Tl3PbIn3Br8 (space group R-3m) by r2SCAN+rVV10 -> electrons per atom (filled shells, Tl 6s) 2.0, band centre from the valence band top (filled shells, Tl 6s) -4.45 eV, electrons per atom (filled shells, Tl 6p) 0.8, electrons per atom (filled shells, Pb 6s) 2.0, band centre from the valence band top (filled shells, Pb 6s) -7.50 eV, electrons per atom (filled shells, Pb 6p) 1.3
NiFeV4O12 (space group C2) by r2SCAN+U -> electrons per atom (filled shells, O 2p) 4.8, band centre from the valence band top (filled shells, O 2p) -4.18 eV